Computed values

[Boltzmann equation in r2SCAN+rVV10, with Be's mass set to 24.3] Be₂TeSe in #122, temperature: 300, mass of: Be, mass: 24.3: mean lattice thermal conductivity at 300 K by the Boltzmann equation in r2SCAN, with one element's mass changed = 40.25 W/(m K), lattice thermal conductivity in its best direction at 300 K by the Boltzmann equation in r2SCAN, with one element's mass changed = 40.74 W/(m K), lattice thermal conductivity in its worst direction at 300 K by the Boltzmann equation in r2SCAN, with one element's mass changed = 40.00 W/(m K), ratio of the best direction's lattice thermal conductivity to the worst's at 300 K by the Boltzmann equation in r2SCAN, with one element's mass changed = 1.02, mean lattice thermal conductivity with one isotope of each element at 300 K by the Boltzmann equation in r2SCAN, with one element's mass changed = 46.84 W/(m K), mean width of the phonons, as a share of their frequency, at 300 K by the Boltzmann equation in r2SCAN, with one element's mass changed = 0.35 %
[r2SCAN+U with independent particles and r2SCAN+U's gap, where absorption reaches 1 per μm] rhodium vanadate in #109 (remark: 0.46 eV above the gap): photon energy at which absorption reaches 1 per μm = 0.84 eV